Computed values

formula & symmetry & functional & remark & result \\
\hline
gallium tantalate & Pca2$_1$, No. 29 & HSEsol & - & net magnetic moment μ 0.00 Bohr magnetons per atom \\
MnBe$_2$ & P6$_3$/mmc, No. 194 & r²SCAN & - & net magnetic moment μ 0.00 Bohr magnetons per atom \\
Heusler Ni$_2$TiAl & - & GGA-PBE & - & net magnetic moment μ 0.00 Bohr magnetons per atom \\
Ca2WPN5 & Pmc21 & the Wannier-Mott model (on r2SCAN's masses and permittivity) & by the Wannier-Mott model & theoretical E$_b$ of the optical-gap exciton 0.17 eV \\